compound  symmetry  method  remark  result
ZnSiN2  I-42d  PET-MAD-S 1.6 (machine-learned potential)  -  elastic constant C44 176.8 GPa; Poisson's ratio (Hill average) 0.253; longitudinal speed of sound in a polycrystal 8.626 km/s; transverse speed of sound in a polycrystal 4.958 km/s; elastic Debye temperature 755.2 K
tetragonal CaIrMnSi2  I-4m2  PET-OMat-S (machine-learned potential)  -  elastic constant C44 74.94 GPa; Poisson's ratio (Hill average) 0.252; longitudinal speed of sound in a polycrystal 5.453 km/s; transverse speed of sound in a polycrystal 3.139 km/s; elastic Debye temperature 406.7 K
Ti4Pt4PbSi3  I-42m  PET-OMAD-S (machine-learned potential)  -  elastic constant C44 83.41 GPa; Poisson's ratio (Hill average) 0.315; longitudinal speed of sound in a polycrystal 5.043 km/s; transverse speed of sound in a polycrystal 2.623 km/s; elastic Debye temperature 336.6 K
tetragonal Nb2GaSb3  P-4m2  PET-OMAD-S (machine-learned potential)  -  elastic constant C44 75.54 GPa; Poisson's ratio (Hill average) 0.249; longitudinal speed of sound in a polycrystal 4.976 km/s; transverse speed of sound in a polycrystal 2.877 km/s; elastic Debye temperature 350.5 K
tetragonal MoRuNi2  I4/mmm  PET-OMat-S (machine-learned potential)  -  elastic constant C44 151.7 GPa; Poisson's ratio (Hill average) 0.298; longitudinal speed of sound in a polycrystal 6.085 km/s; transverse speed of sound in a polycrystal 3.262 km/s; elastic Debye temperature 465.1 K
tetragonal Pb3CdTe4  P4/mmm  GFN1-xTB (tight binding)  -  elastic constant C44 12.57 GPa; Poisson's ratio (Hill average) 0.305; longitudinal speed of sound in a polycrystal 3.885 km/s; transverse speed of sound in a polycrystal 2.059 km/s; elastic Debye temperature 220.8 K
Ru3CuAl2  P3m1  PET-OMAD-S (machine-learned potential)  -  elastic constant C44 57.27 GPa; Poisson's ratio (Hill average) 0.322; longitudinal speed of sound in a polycrystal 5.798 km/s; transverse speed of sound in a polycrystal 2.971 km/s; elastic Debye temperature 415.3 K
tetragonal BeZnSnSiAs4  I-4  MACE-MPA-0 (machine-learned potential)  -  elastic constant C44 38.95 GPa; Poisson's ratio (Hill average) 0.299; longitudinal speed of sound in a polycrystal 4.814 km/s; transverse speed of sound in a polycrystal 2.577 km/s; elastic Debye temperature 302.7 K
tetragonal AgMg2GaSe4  I-42m  PET-OMat-S (machine-learned potential)  -  elastic constant C44 22.27 GPa; Poisson's ratio (Hill average) 0.350; longitudinal speed of sound in a polycrystal 3.967 km/s; transverse speed of sound in a polycrystal 1.908 km/s; elastic Debye temperature 214.7 K
CdAu2Al  P4/mmm  MACE-MPA-0 (machine-learned potential)  doubtful: it relaxed to a cell whose proportions differ from the given one's by over 8%  elastic constant C44 29.59 GPa; Poisson's ratio (Hill average) 0.449; longitudinal speed of sound in a polycrystal 3.069 km/s; transverse speed of sound in a polycrystal 0.936 km/s; elastic Debye temperature 121.0 K
cubic TiRu3  Pm-3m  DFT (r2SCAN)  -  elastic constant C44 145.1 GPa; Poisson's ratio (Hill average) 0.319; longitudinal speed of sound in a polycrystal 6.336 km/s; transverse speed of sound in a polycrystal 3.265 km/s; elastic Debye temperature 451.1 K
cubic Cs2SCl6  Fm-3m  WC  -  elastic constant C44 7.26 GPa; Poisson's ratio (Hill average) 0.251; longitudinal speed of sound in a polycrystal 2.438 km/s; transverse speed of sound in a polycrystal 1.406 km/s; elastic Debye temperature 150.6 K
hexagonal Lu4SnC2P  P-6m2  PET-OMat-S (machine-learned potential)  -  elastic constant C44 47.03 GPa; Poisson's ratio (Hill average) 0.257; longitudinal speed of sound in a polycrystal 4.071 km/s; transverse speed of sound in a polycrystal 2.327 km/s; elastic Debye temperature 285.4 K
InGa4N5  I-4  PET-OMAD-S (machine-learned potential)  -  elastic constant C44 118.4 GPa; Poisson's ratio (Hill average) 0.287; Vickers hardness (empirical estimate) 12.61 GPa; longitudinal speed of sound in a polycrystal 6.633 km/s; transverse speed of sound in a polycrystal 3.625 km/s; elastic Debye temperature 524.0 K
rhombohedral BaPdNiGa  R3m  MACE-MPA-0 (machine-learned potential)  -  elastic constant C44 11.52 GPa; Poisson's ratio (Hill average) 0.326; longitudinal speed of sound in a polycrystal 3.378 km/s; transverse speed of sound in a polycrystal 1.716 km/s; elastic Debye temperature 201.0 K
hexagonal Mg3Zn2Ag3  P-62m  SevenNet-0 (machine-learned potential)  -  elastic constant C44 23.69 GPa; Poisson's ratio (Hill average) 0.355; longitudinal speed of sound in a polycrystal 3.792 km/s; transverse speed of sound in a polycrystal 1.799 km/s; elastic Debye temperature 228.0 K
tetragonal PtPd2Si2  P4/mbm  MACE-MPA-0 (machine-learned potential)  -  elastic constant C44 8.53 GPa; Poisson's ratio (Hill average) 0.453; longitudinal speed of sound in a polycrystal 4.284 km/s; transverse speed of sound in a polycrystal 1.254 km/s; elastic Debye temperature 173.2 K
tetragonal LaCuAl2Ga  I4mm  MACE-MPA-0 (machine-learned potential)  -  elastic constant C44 66.29 GPa; Poisson's ratio (Hill average) 0.224; longitudinal speed of sound in a polycrystal 5.099 km/s; transverse speed of sound in a polycrystal 3.042 km/s; elastic Debye temperature 372.1 K
tetragonal Mg2HgZnTe4  I-42m  MACE-MPA-0 (machine-learned potential)  -  elastic constant C44 19.79 GPa; highest zone-centre vibration of the computed cell 234.1 cm⁻¹; Poisson's ratio (Hill average) 0.327; longitudinal speed of sound in a polycrystal 3.342 km/s; transverse speed of sound in a polycrystal 1.695 km/s; elastic Debye temperature 174.5 K
RaPdBr6  R-3m  DFT (PBEsol)  -  elastic constant C44 14.25 GPa; Poisson's ratio (Hill average) 0.305; longitudinal speed of sound in a polycrystal 2.492 km/s; transverse speed of sound in a polycrystal 1.320 km/s; elastic Debye temperature 141.8 K
tetragonal BSi2As  I-42d  SOGGA  -  elastic constant C44 101.0 GPa; Poisson's ratio (Hill average) 0.212; Vickers hardness (empirical estimate) 12.33 GPa; longitudinal speed of sound in a polycrystal 7.794 km/s; transverse speed of sound in a polycrystal 4.711 km/s; elastic Debye temperature 615.2 K
tetragonal La2CaAl  P4/mmm  DFT (PBEsol)  doubtful: it relaxed to a cell whose proportions differ from the given one's by over 8%  elastic constant C44 19.72 GPa; Drude plasma energy (in the basal plane) 3.164 eV; resistivity times mean free path, ρλ (mean over directions) 14.62 10⁻¹⁶ Ω m²; resistivity times mean free path, ρλ (in the basal plane) 16.17 10⁻¹⁶ Ω m²; resistivity times mean free path, ρλ (along c) 12.26 10⁻¹⁶ Ω m²
tetragonal BeSiP2  I-42d  DFT (r2SCAN)  -  elastic constant C44 93.04 GPa; highest zone-centre vibration of the computed cell 593.2 cm⁻¹; Poisson's ratio (Hill average) 0.194; longitudinal speed of sound in a polycrystal 9.055 km/s; transverse speed of sound in a polycrystal 5.577 km/s; elastic Debye temperature 717.1 K
tetragonal Zr8In  I4/mmm  PET-OMat-S (machine-learned potential)  -  elastic constant C44 45.11 GPa; Poisson's ratio (Hill average) 0.344; longitudinal speed of sound in a polycrystal 4.276 km/s; transverse speed of sound in a polycrystal 2.085 km/s; elastic Debye temperature 245.1 K